Calculated properties

1. HfCoSi [#62], neutral antisite Hf on the Co sublattice, relative to the pure elements, supercell of 24 atoms: SevenNet-l3i5 (machine-learned potential) formation energy 2.2 eV
2. TiFe₂Rh [#216]: PET-OMat-S (machine-learned potential) formation energy -0.3 eV/atom
3. Hg₂Zn₅Se₇ [#44], Sb-for-Hg substitution, site fraction 1/4: MACE-MPA-0 (machine-learned potential) substitution energy 1.2 eV
4. LaIn₃Bi₂ [#15], (001) slab, 4.6 Å thick layer: r²SCAN surface energy 0.4 J/m2
5. A15 Fe, neutral single vacancy (12-fold site), 32-site supercell: GGA-PBEsol density of states within about 0.4 eV of the Fermi level 1.345 states/eV per atom, spin polarisation near the Fermi level 31.17 %, net spin moment of the cell 65.14 μB, largest spin moment on one atom 2.223 μB
6. ordered LiIn₀.₅Al₀.₅Se₂ [#121], neutral In vacancy, relative to the pure elements, supercell of 40 atoms: r²SCAN formation energy 4.9 eV
7. ZrIr₄Sn₆ [#121], (001) slab, 9.6 Å thick layer: r²SCAN work function 4.7 eV
8. B₃NPAs [#8], (010) slab, 8.9 Å thick layer: HSE computed smallest direct gap 2.140 eV
9. Ga2AlN3 [Cc], Cd substituting for Al, 1 in 6: r²SCAN net spin moment of the cell 1 μB, largest spin moment on one atom 0.190 μB
10. Sr₂Ni₃ [#164], (101̄0) slab, 14.0 Å thick layer: SG4 density of states within about 0.2 eV of the Fermi level 1.127 states/eV per atom
11. Hf₂TiAl₃ [#194]: r2SCAN+SOC (remark: doubtful: it includes the strain energy of another functional's geometry) formation energy -0.4 eV/atom
12. Pd₂Au₂Bi [#127], (100) slab, 10.8 Å thick layer: HSE work function 4.8 eV
13. ordered Sc₂Sn₀.₅Ge₀.₅Se [#10]: HSE computed band gap 0.0 eV
14. Ca₆HfSe₅S₃ [#42]: GGA-PBEsol mean electron effective mass 0.51 m_e
15. Mg₂Ir₂Si [#127], (100) slab, 6.1 Å thick layer: r²SCAN work function 3.9 eV
16. Mg₃V₂O₈ [#64], Na-for-Mg substitution (site 2 of 2), site fraction 1/6: EV93 computed widest gap near the Fermi level 3.272 eV, computed gap between filled and empty levels 0.000 eV; vs measured: undoped Mg3V2O8 (Cmce): optical gap 3.85 eV (fundamental absorption boundary, optical absorption)